Simulation summary

[r²SCAN+rVV10] Cs2Cu2HfSe4 (space group C222): occupied Se 4p band centre relative to the VBM = -2.50 eV
[DFT-r2SCAN] Pd3Bi2Sb (space group Cmcm): Pd 4d PDOS at EF (states/eV/Pd atom) = 0.26, Bi 6s PDOS at EF (states/eV/Bi atom) = 0.063, Bi 6p PDOS at EF (states/eV/Bi atom) = 0.51, Sb 5s PDOS at EF (states/eV/Sb atom) = 0.074, Sb 5p PDOS at EF (states/eV/Sb atom) = 0.49
[r²SCAN+U] Fe3OF5 (space group Pmn2_1): B/G = 3.06, longitudinal acoustic velocity = 6.40 km s⁻¹, S-wave velocity VS = 3.05 km s⁻¹, Debye velocity = 3.43 km s⁻¹, θ_Debye = 449 K, glass limit of κ_lat = 1.3 W/(m K)
[DFT-r2SCAN] Ti2WSn (space group P4/mmm): Ti 3d PDOS at EF (states/eV/Ti atom) = 0.49, W 5d PDOS at EF (states/eV/W atom) = 0.28, Sn 5s PDOS at EF (states/eV/Sn atom) = 0.003, Sn 5p PDOS at EF (states/eV/Sn atom) = 0.025
[DFT-r2SCAN] TiTa2Ru (space group I4/mmm): real part of the dielectric function at 633 nm = 3.0, ε″(633 nm) = 24
[r²SCAN+rVV10] C12H8N2NaO8P (space group P-1): linear pressure coefficient of Eg = -38.3 meV/GPa, calculated bandgap volume deformation potential αV = 0.72 eV, calculated logarithmic volume derivative of the minimum direct bandgap = 0.59 eV, bulk modulus = 18.8 GPa
[DFT-r2SCAN] BaCa2LaRu (space group P4/mmm): volume per atom = 37 Å³/atom
[r²SCAN+rVV10] C24H12B2N4S4 (space group P-1): me* at 10° from b = 1.6 m0, me* (13° from [100]) = 10 m0, effective electron mass at 13° to the c direction = 15 m0
[r²SCAN+rVV10] C7H7Cl2NO2S (space group P-1): linear pressure coefficient of Eg = -107 meV/GPa, calculated bandgap volume deformation potential αV = 1.30 eV, calculated logarithmic volume derivative of the minimum direct bandgap = 1.04 eV, bulk modulus = 12.2 GPa
[DFT-r2SCAN] TiTa3Cr8 (space group P3m1): Im ε_inter at ħω = 0.5 eV = 59, Im ε_inter at ħω = 0.75 eV = 60, Im ε_inter at ħω = 1 eV = 40, Im ε_inter at ħω = 1.25 eV = 35, Im ε_inter at ħω = 1.5 eV = 39, Im ε_inter at ħω = 2 eV = 38
[DFT-r2SCAN] Sc6PtAs2Se3 (space group C2/m): formation energy per atom = -1.7 eV atom⁻¹
[DFT-r2SCAN] PdSn3 (space group Cmce) (remark: metallic, and in good metals electrons carry most of the heat): B/G = 2.44, longitudinal acoustic velocity = 3.66 km s⁻¹, S-wave velocity VS = 1.89 km s⁻¹, Debye velocity = 2.11 km s⁻¹, θ_Debye = 221 K, glass limit of κ_lat = 0.51 W/(m K)
[DFT-HSE06] GdYO2Se (space group P3m1): calculated smallest direct gap = 3.38 eV
[r²SCAN+rVV10] K2BaThS4 (space group P2/m): effective mass of electrons = 0.80 m0
[DFT-r2SCAN] Ta2InC (space group P6_3/mmc): CIE 1976 lightness = 73, redness (a*) = 0.00, colour coordinate b* = -2, C* = 2
[r²SCAN+U] Cu2NiIrO6 (space group P1): zz component of the Ni electric-field-gradient tensor in its principal axis system = 2.74 ×10²¹ V/m², asymmetry parameter η of the Ni EFG tensor = 0.15, Ni NQCC (absolute value) = 10.7 MHz, max. NQR freq. (Ni) = 5.38 MHz
[DFT-r2SCAN] Na2RhP2 (space group P4/mbm): volume per atom = 17 Å³/atom
[DFT-r2SCAN] Mg3In7 (space group C2/m): elastic tensor component C44 = 10.7 GPa, elastic tensor component C55 = 11.1 GPa, elastic tensor component C66 = 10.6 GPa, elastic tensor component C15 = -0.4 GPa, elastic tensor component C25 = -1.3 GPa, elastic tensor component C35 = 2.6 GPa
[DFT-r2SCAN] NiPd3Ga2 (space group Ibam): Im ε_inter at ħω = 3 eV = 12, Im ε_inter at ħω = 5 eV = 7.8
[r²SCAN+U] KPuO4 (space group C2/c): 2p orbital population per O atom (occupied states) = 4.4, occupied O 2p band centre relative to the VBM = -2.16 eV
[DFT-r2SCAN] CsZn4Sb3O12 (space group R3): Sb NQCC (absolute value) = 64.4 MHz, max. NQR freq. (Sb) = 17.5 MHz
[r²SCAN shifted to the HSE06 gap] CuScOSe (space group P4/nmm): calculated excess of the optical onset over the energy gap = 0.16 eV, photon energy at which the direct absorption coefficient reaches 10 μm⁻¹ = 2.87 eV, absorption coefficient at 589 nm from direct transitions = 0.00 per μm, ideal solar cell efficiency η (thickness L = 0.5 μm, direct absorption) = 12.4 %
[DFT-r2SCAN] YSn (space group Cmcm): zz component of the Y electric-field-gradient tensor in its principal axis system = -0.80 ×10²¹ V/m², asymmetry parameter η of the Y EFG tensor = 0.92, zz component of the Sn electric-field-gradient tensor in its principal axis system = -13.5 ×10²¹ V/m², asymmetry parameter η of the Sn EFG tensor = 0.29
[DFT-r2SCAN] CmSbS (space group P4/nmm): magnitude of the Cm spin magnetic moment with spin-orbit coupling = 6.55 μB